Computed values

| formula | case | functional | theoretical E_g [eV] |
|---|---|---|---|
| NiAs-type TiS | +4.5% shear strain between [11-20] and [1-100] | DFT (r2SCAN) | 0.00 |